DFT results

Within r2SCAN, the Ti–AlN(000-1) interface is found to have an interfacial energy σ of -0.97 J m-2.
Within r2SCAN, the Tb–ZnS(001) interface is found to have an interfacial energy σ of -3.52 J m-2.